Within DFT (r2SCAN), Ni3PtGe4 (Pm, monoclinic) is found to have a formation energy of -0.31 eV per atom.
Within DFT (r2SCAN), NaBi7Cu7TcO8Se8 (Pm) is found to have a formation energy of -0.75 eV per atom.
Li2MgO2 (P-3m1, trigonal) was studied in DFT (r2SCAN), where its formation energy equals -2.35 eV per atom.
MgRh2S4 (Fd-3m, cubic) was studied in r2SCAN+rVV10, where its formation energy equals -0.89 eV per atom.
Within DFT (r2SCAN), Sc2Nb2F13 (P1, triclinic) is found to have a formation energy of -3.63 eV per atom.
Within r2SCANh, KLaMg4Zn12N12 (P312, trigonal) is found to have a formation energy of -0.30 eV per atom.
Within DFT (r2SCAN), Sc7ThN8 (P4/mmm, tetragonal) is found to have a formation energy of -2.04 eV per atom.
Within DFT (r2SCAN), NaPd7O12 (Im-3) is found to have a formation energy of -0.57 eV per atom.
Be4SeS3 (P6_3mc, hexagonal) was studied in hybrid DFT (HSE06), where its formation energy equals -1.12 eV per atom.
Within r2SCAN+rVV10, CdZnP4 (C2221) is found to have a formation energy of -0.23 eV per atom.
Ti2Cd3Al (Cmcm) was studied in DFT (r2SCAN), where its formation energy equals -0.05 eV per atom.
Within r2SCAN+rVV10, Rb2ZnFe2Te4 (Ibam, orthorhombic) is found to have a formation energy of -0.63 eV per atom.
CsPt4Si4 (I422, tetragonal) was studied in DFT (r2SCAN), where its formation energy equals -0.44 eV per atom.
PtSn2O6 (P4_2/mnm, tetragonal) was studied in r2SCAN+rVV10, where its formation energy equals -1.51 eV per atom.
Hf6Mn7Cd8 (P-1, triclinic) was studied in DFT (r2SCAN), where its formation energy equals -0.04 eV per atom.
Within DFT (r2SCAN), Mn40Fe15P (P1, triclinic) is found to have a formation energy of 0.07 eV per atom.
Within DFT (r2SCAN), VSbO5 (P2_12_12_1, orthorhombic) is found to have a formation energy of -1.98 eV per atom.
Bi2GeTeO8 (P2/c, monoclinic) was studied in DFT (r2SCAN), where its formation energy equals -1.38 eV per atom.
Within r2SCAN+rVV10, HfGa31Sb32 (P-43m) is found to have a formation energy of -0.18 eV per atom.
Mn(AsF6)2 (R-3, rhombohedral) was studied in r2SCAN+U+rVV10, where its formation energy equals -2.44 eV per atom.
Pb26BeS27 (R3m, rhombohedral) (NM calculation) was studied in r2SCAN+rVV10, where its formation energy equals -0.67 eV per atom.
PdThS3 (Pnma, orthorhombic) was studied in r2SCAN+rVV10, where its formation energy equals -1.57 eV per atom.
Within DFT (r2SCAN), Zr5Ta4C5N4 (I4/mmm, tetragonal) is found to have a formation energy of -1.25 eV per atom.
Within r2SCANh, Cu2HgSnSe3S (Cm) is found to have a formation energy of -0.39 eV per atom.
Within DFT (r2SCAN), AlTiO3 (P-1, triclinic) is found to have a formation energy of -3.19 eV per atom.
Mg2TaIr2 (I4/mmm, tetragonal) was studied in DFT (r2SCAN), where its formation energy equals -0.54 eV per atom.
Within DFT (r2SCAN), Sc4Mg3Si2 (P2/m, monoclinic) is found to have a formation energy of -0.36 eV per atom.
Within DFT (r2SCAN), NaHf2Be3 (R-3m) is found to have a formation energy of 0.02 eV per atom.
PbLu15Ti16O56 (Cm, monoclinic) was studied in DFT (r2SCAN), where its formation energy equals -3.51 eV per atom.
Within DFT (r2SCAN), BeGeN2 (Pmc21) is found to have a formation energy of -0.77 eV per atom.
Within DFT (r2SCAN), CoAu7Bi4Sb12 (R-3, rhombohedral) is found to have a formation energy of -0.02 eV per atom.
Ag2BeSnO4 (I-4, tetragonal) was studied in r2SCAN+rVV10, where its formation energy equals -1.36 eV per atom.